Calculated properties

Crystal  Symmetry  System  Theory  Remark  Result
Pb2ZrTiO6  R3m, no. 160  Au at an interstitial site (Au_i), in the growth that favours it most, with chemical potentials relative to the elements of 0 eV for Au  r2SCAN with HSE06 band edges  a lower state may be missing; not checked against measurements  midgap formation energy 3.82 eV
yttrium aluminum garnet (Y3Al5O12)  -  Cu-on-Y substitution (Cu_Y), with the pure elements as reservoirs  r2SCAN with HSE06 band edges  not checked against measurements  midgap formation energy 9.31 eV; thermodynamically stable charge state at E_F = E_VBM + E_g/2 -1 e
rhombohedral BaTiO3  -  Sn-on-Ba substitution (Sn_Ba), with the pure elements as reservoirs  rev-vdW-DF2 with HSE06 band edges  not checked against measurements  midgap formation energy 4.59 eV; thermodynamically stable charge state at E_F = E_VBM + E_g/2 0.00 e
BiSbTe3  P2/m, no. 10  Rh-on-Bi substitution (Rh_Bi), an ordered alloy, with the pure elements as reservoirs  HSE06  an unsure finite-size correction; a hybrid suits this metal reservoir poorly; not checked against measurements  midgap formation energy -0.35 eV; thermodynamically stable charge state at E_F = E_VBM + E_g/2 0.00 e; energy of formation for net charge 0 with the electron chemical potential at the VBM -0.35 eV
HfZrO4  P21, no. 4  Au-on-Hf substitution (Au_Hf), an ordered alloy, with the pure elements as reservoirs  HSE06  a hybrid suits this metal reservoir poorly; not checked against measurements  midgap formation energy 11.71 eV; thermodynamically stable charge state at E_F = E_VBM + E_g/2 -1 e; energy of formation for net charge +1 with the electron chemical potential at the VBM 11.74 eV; energy of formation for net charge 0 with the electron chemical potential at the VBM 13.09 eV; energy of formation for net charge -1 with the electron chemical potential at the VBM 14.58 eV; energy of formation for net charge -2 with the electron chemical potential at the VBM 17.56 eV
1T-HfS2  P-3m1  interstitial K, with the pure elements as reservoirs  HSE06  a lower state may be missing; not checked against measurements  midgap formation energy -0.76 eV; thermodynamically stable charge state at E_F = E_VBM + E_g/2 1 e; energy of formation for net charge +1 with the electron chemical potential at the VBM -1.70 eV
Ga7AlAs8  F-43m  Sr on Al's site, an ordered alloy, with the pure elements as reservoirs  r2SCAN with HSE06 band edges  not converged with the cell's size; not checked against measurements  midgap formation energy 1.52 eV; thermodynamically stable charge state at E_F = E_VBM + E_g/2 -1 e
tetragonal PbTiO3  P4mm  Mn on Ti's site, with the pure elements as reservoirs  rev-vdW-DF2 with HSE06 band edges  not checked against measurements  midgap formation energy 4.57 eV; thermodynamically stable charge state at E_F = E_VBM + E_g/2 0.00 e
GaSb  -  Li-on-Ga substitution (Li_Ga), with the pure elements as reservoirs  rev-vdW-DF2 with HSE06 band edges  an unsure finite-size correction; not checked against measurements  midgap formation energy 0.15 eV; thermodynamically stable charge state at E_F = E_VBM + E_g/2 -2 e
ferroelectric LiNbO3  R3c, no. 161  Se-on-O substitution (Se_O), with the pure elements as reservoirs  r2SCAN with HSE06 band edges  not checked against measurements  midgap formation energy 4.86 eV; thermodynamically stable charge state at E_F = E_VBM + E_g/2 2 e
zinc-blende GaP  F-43m  Rh on Ga's site, with the pure elements as reservoirs  r2SCAN with HSE06 band edges  not checked against measurements  midgap formation energy 1.57 eV; thermodynamically stable charge state at E_F = E_VBM + E_g/2 0.00 e
MgAl2O4 spinel  -  Sr-on-Al substitution (Sr_Al), with the pure elements as reservoirs  HSE06  a lower state may be missing; not checked against measurements  midgap formation energy 4.60 eV; thermodynamically stable charge state at E_F = E_VBM + E_g/2 -1 e; energy of formation for net charge +1 with the electron chemical potential at the VBM 6.65 eV; energy of formation for net charge 0 with the electron chemical potential at the VBM 7.17 eV; energy of formation for net charge -1 with the electron chemical potential at the VBM 8.19 eV
Mg3CdTe4  P-43m  interstitial Mo, an ordered alloy, with the pure elements as reservoirs  rev-vdW-DF2 with HSE06 band edges  a lower state may be missing; not checked against measurements  midgap formation energy 4.16 eV; thermodynamically stable charge state at E_F = E_VBM + E_g/2 1 e
Zn4SeS3  P-43m  Pd on Zn's site, an ordered alloy, with the pure elements as reservoirs  r2SCAN with HSE06 band edges  not checked against measurements  midgap formation energy 2.68 eV; thermodynamically stable charge state at E_F = E_VBM + E_g/2 0.00 e
Dy2O3  Ia-3, no. 206  Sc-on-Dy substitution (Sc_Dy), on the 8a site with 6 O neighbours at a mean 2.28 Å, with the pure elements as reservoirs  rev-vdW-DF2 with HSE06 band edges  the guest's 4f shell is frozen; not checked against measurements  midgap formation energy 0.03 eV; thermodynamically stable charge state at E_F = E_VBM + E_g/2 0.00 e
InAlP2  P-4m2, no. 115  Sb-on-P substitution (Sb_P), with the pure elements as reservoirs  r2SCAN with HSE06 band edges  not checked against measurements  midgap formation energy 1.07 eV; thermodynamically stable charge state at E_F = E_VBM + E_g/2 0.00 e
MgZn7Se8  F-43m  interstitial As, an ordered alloy, with the pure elements as reservoirs  HSE06  a lower state may be missing; not checked against measurements  midgap formation energy 3.39 eV; thermodynamically stable charge state at E_F = E_VBM + E_g/2 1 e; energy of formation for net charge +1 with the electron chemical potential at the VBM 2.14 eV; energy of formation for net charge 0 with the electron chemical potential at the VBM 3.67 eV; energy of formation for net charge -1 with the electron chemical potential at the VBM 5.41 eV
Ge4Se3S  P-1  Ti on Ge's site, an ordered alloy, on the 2i site with 1 S + 2 Se neighbours at a mean 2.53 Å, with the pure elements as reservoirs  HSE06  a hybrid suits this metal reservoir poorly; not checked against measurements  midgap formation energy -1.59 eV; thermodynamically stable charge state at E_F = E_VBM + E_g/2 0.00 e; energy of formation for net charge +1 with the electron chemical potential at the VBM -2.21 eV; energy of formation for net charge 0 with the electron chemical potential at the VBM -1.59 eV; energy of formation for net charge -2 with the electron chemical potential at the VBM 1.20 eV
Al4Sb3As  P-43m, no. 215  Ar at an interstitial site (Ar_i), an ordered alloy, with the pure elements as reservoirs  r2SCAN+rVV10 with HSE06 band edges  a lower state may be missing; not checked against measurements  midgap formation energy 3.23 eV; thermodynamically stable charge state at E_F = E_VBM + E_g/2 0.00 e
Ga3AlP4  P-43m, no. 215  N-on-P substitution (N_P), an ordered alloy, with the pure elements as reservoirs  r2SCAN with HSE06 band edges  not checked against measurements  midgap formation energy 0.82 eV; thermodynamically stable charge state at E_F = E_VBM + E_g/2 0.00 e
inverse spinel Zn2SnO4  P4122, no. 91  Ni-on-Sn substitution (Ni_Sn), with the pure elements as reservoirs  r2SCAN with HSE06 band edges  not checked against measurements  midgap formation energy 3.09 eV; thermodynamically stable charge state at E_F = E_VBM + E_g/2 0.00 e
GaAl7N8  Cm  Li on Ga's site, an ordered alloy, with the pure elements as reservoirs  rev-vdW-DF2 with HSE06 band edges  not checked against measurements  midgap formation energy 1.94 eV; thermodynamically stable charge state at E_F = E_VBM + E_g/2 -2 e
MgZnO2  Pmc21  Be on Zn's site, an ordered alloy, with the pure elements as reservoirs  rev-vdW-DF2 with HSE06 band edges  not checked against measurements  midgap formation energy -2.28 eV; thermodynamically stable charge state at E_F = E_VBM + E_g/2 0.00 e
AlSb  -  Ag-on-Al substitution (Ag_Al), with the pure elements as reservoirs  rev-vdW-DF2 with HSE06 band edges  not checked against measurements  midgap formation energy 1.62 eV; thermodynamically stable charge state at E_F = E_VBM + E_g/2 -2 e